tetragonal W4CS in I-4m2 / AM05 / D(E) averaged from about 0.2 eV below to about 0.2 eV above EF 0.589 states/eV per atom